First-principles data

Formula  System  Functional  Remark  Thermochemical threshold energy at 0 K [eV]
gas-phase dissociative electron attachment e⁻ + BBr3(NCMe) → BBr2(NCMe)⁻ + Br  NCMe: acetonitrile  B2GP-PLYP-D3(BJ)//ωB97X-D3(BJ)  not checked against measurements  1.32
the gas-phase dissociative electron attachment e⁻ + Ge(OH)(Me-amd) → Ge(Me-amd)⁻ (rearranged) + OH  Me-amd: N,N'-dimethylacetamidinato  ωB97M-V//ωB97X-D3(BJ)  not checked against measurements  4.18
gas-phase dissociative ionization e⁻ + SiH3(OMe) → SiH2(OMe)⁺ + H + 2 e⁻  -  B2GP-PLYP-D3(BJ)//ωB97X-D3(BJ)  not checked against measurements  10.77
gas-phase ion-pair formation e⁻ + GaH2(SiMe3) → GaH(SiMe3)⁺ + H⁻ + e⁻  -  r²SCAN-D4//ωB97X-D3(BJ)  not checked against measurements  8.49
the gas-phase dissociative electron attachment e⁻ + SiI(NMe2)2 → Si(NMe2)2 + I⁻  -  r²SCAN-D4//ωB97X-D3(BJ)  not checked against measurements  -1.23
gas-phase ion-pair formation e⁻ + Nb(NtBu)Br2 → NbBr2⁻ + NtBu⁺ (rearranged) + e⁻  -  r²SCAN-D4//ωB97X-D3(BJ)  not checked against measurements; a ground state's spin is unsure  9.56
the gas-phase ion-pair formation e⁻ + CO(OH)2 → C(OH)2⁺ + O⁻ + e⁻  parent molecule: carbonic acid  CCSD(T)//ωB97X-D3(BJ)  not checked against measurements  14.33
the gas-phase dissociative ionization e⁻ + SnClI3 → SnI3 + Cl⁺ + 2 e⁻  -  r²SCAN-D4//ωB97X-D3(BJ)  not checked against measurements  16.32
gas-phase dissociative ionization e⁻ + Zn(iBu) → Zn + iBu⁺ (rearranged) + 2 e⁻  -  B2GP-PLYP-D3(BJ)//ωB97X-D3(BJ)  not checked against measurements  6.99
gas-phase dissociative electron attachment e⁻ + NiCl2(OMe2) → NiCl2⁻ + Me2O  -  r²SCAN-D4//ωB97X-D3(BJ)  not checked against measurements  -1.80
F atom elimination upon electron attachment to isolated CH<sub>2</sub>FCH<sub>2</sub>F yielding CH<sub>2</sub>FCH<sub>2</sub>⁻ as fragments held weakly together  parent molecule: 1,2-difluoroethane  CCSD(T)//ωB97X-D3(BJ)  not checked against measurements  2.87
gas-phase ion-pair formation e⁻ + HfCl2(NMe2) → HfCl(NMe2)⁺ + Cl⁻ + e⁻  -  PBE0-D3(BJ)//ωB97X-D3(BJ)  not checked against measurements  8.18
OH⁻ + Ca(OH) fragmentation channel in DEA to gaseous Ca(OH)<sub>2</sub>  -  CCSD(T)//ωB97X-D3(BJ)  not checked against measurements  2.99
the gas-phase dissociative ionization e⁻ + InHF2 → InF2⁺ + H + 2 e⁻  -  r²SCAN-D4//ωB97X-D3(BJ)  not checked against measurements  11.88
dissociative electron capture by gaseous CrO<sub>2</sub>F to give CrOF⁻ and atomic oxygen  -  B2GP-PLYP-D3(BJ)//ωB97X-D3(BJ)  not checked against measurements; the double hybrid and the other functionals disagree; spin-contaminated  1.83
gas-phase ion-pair formation e⁻ + SnCl(OEt) → Sn(OEt)⁺ + Cl⁻ + e⁻  -  B2GP-PLYP-D3(BJ)//ωB97X-D3(BJ)  not checked against measurements  6.93
dissociative (e,2e) reaction of gas-phase InH leading to H⁺ and atomic In  -  B2GP-PLYP-D3(BJ)//ωB97X-D3(BJ)  not checked against measurements  15.95
gas-phase DEA pathway of Si(CF<sub>3</sub>)Cl<sub>3</sub> with SiCl<sub>3</sub>⁻ as the ionic fragment and CF<sub>3</sub> as the neutral fragment  -  PBE0-D3(BJ)//ωB97X-D3(BJ)  not checked against measurements  0.58
the gas-phase dissociative ionization e⁻ + MnO2F → MnO2⁺ + F + 2 e⁻  -  CCSD(T)//ωB97X-D3(BJ)  not checked against measurements; some of this molecule's thresholds have a large triples correction; a ground state's spin is unsure; spin-contaminated  14.62
the gas-phase dissociative ionization e⁻ + SiH3(Me-amd) → SiH2(Me-amd)⁺ + H + 2 e⁻  Me-amd: N,N'-dimethylacetamidinato  B2GP-PLYP-D3(BJ)//ωB97X-D3(BJ)  not checked against measurements  8.12
dissociative electron attachment to gas-phase SiCl<sub>2</sub>(OH<sub>2</sub>) yielding Cl⁻ and SiCl(OH<sub>2</sub>)  -  B2GP-PLYP-D3(BJ)//ωB97X-D3(BJ)  not checked against measurements  0.90
gas-phase dissociative ionization e⁻ + AsH2(OSiMe3) → AsH(OSiMe3)⁺ + H + 2 e⁻  -  CCSD(T)//ωB97X-D3(BJ)  not checked against measurements  10.56
the gas-phase dissociative electron attachment e⁻ + RhHCl2 → RhCl2 + H⁻  -  r²SCAN-D4//ωB97X-D3(BJ)  not checked against measurements; a ground state's spin is unsure  1.89
gas-phase dissociative ionization e⁻ + IrCp(PF3) → IrCp⁺ + PF3 + 2 e⁻  -  ωB97M-V//ωB97X-D3(BJ)  not checked against measurements; a ground state's spin is unsure  9.15
Cl atom elimination upon electron attachment to isolated InCl<sub>2</sub>(NH<sub>3</sub>) yielding InCl(NH<sub>3</sub>)⁻ as fragments held weakly together  -  B2GP-PLYP-D3(BJ)//ωB97X-D3(BJ)  not checked against measurements  2.03
Co(NO)(N₂)⁻ + CO⁺ ion-pair channel of gas-phase Co(CO)(NO)(N₂) under electron impact  -  r²SCAN-D4//ωB97X-D3(BJ)  not checked against measurements  14.25
gas-phase electron-impact dissociative ionization e + RuI<sub>2</sub>(CO)<sub>2</sub> → RuI<sub>2</sub>(CO)⁺ + CO + 2e  -  PBE0-D3(BJ)//ωB97X-D3(BJ)  not checked against measurements; a ground state's spin is unsure  10.48
dissociative electron attachment to gas-phase CFClBr<sub>2</sub> yielding F⁻ and CClBr<sub>2</sub>  -  CCSD(T)//ωB97X-D3(BJ)  not checked against measurements  1.09
polar dissociation of an isolated CClI<sub>2</sub> molecule to CClI⁺ and I⁻ by electron impact  -  r²SCAN-D4//ωB97X-D3(BJ)  not checked against measurements  7.26
gas-phase dissociative electron attachment e⁻ + Hf(CH2Ph)Cl3 → HfCl3 + CH2Ph⁻  -  B2GP-PLYP-D3(BJ)//ωB97X-D3(BJ)  not checked against measurements  2.30
gas-phase dissociative ionization e⁻ + GeCl3(OiPr) → GeCl2(OiPr) + Cl⁺ + 2 e⁻  -  r²SCAN-D4//ωB97X-D3(BJ)  not checked against measurements  16.79
the gas-phase dissociative electron attachment e⁻ + GaCl2(OH) → GaCl(OH)⁻ + Cl  -  ωB97M-V//ωB97X-D3(BJ)  not checked against measurements  1.46